DFT results

amorphous SiO<sub>2</sub> surface with a Si-CH<sub>3</sub> density of 4.1 nm⁻², bis(cyclopentadienyl)ruthenium adsorbed, cell footprint 1.45 nm² by r2SCAN+rVV10 (remark: one patch of a glass that a learned potential made; the slab may have a lower form) -> difference in cell dipole moment, after minus before adsorption (positive if its positive end points outward) 0.01 e Å, ZPE correction to the adsorption energy 0.03 eV, entropy change on adsorption (harmonic approximation, 250 °C, 1 bar) -158 J/(mol K)
amorphous HfO<sub>2</sub> surface bearing 6.7 OH groups per nm², tetraisopropoxohafnium adsorbed on a full inhibitor layer of bis(dimethylamino)dimethylsilane (bound by SiMe2(NMe2)2 + H* → SiC4H12N* + C2H7N; 1.7 per nm²), less one molecule per cell,, cell footprint 1.19 nm² by r2SCAN+rVV10 (remark: not checked against measurements; crowded by its periodic images; includes a rearrangement of the surface; one patch of a glass that a learned potential made) -> E<sub>ads</sub> of the molecule (negative = bound) -1.83 eV